Simulation summary

compound	space group	functional	result
Mg₄InPSe₄	No. 156	r2SCAN+rVV10	calculated density 4.33 g/cm³; E_compound − E_competing phases 78 meV atom⁻¹; cohesive energy per atom 3.60 eV per atom
CsCuHfS3	Cmcm	r²SCAN	bulk elastic modulus 45 GPa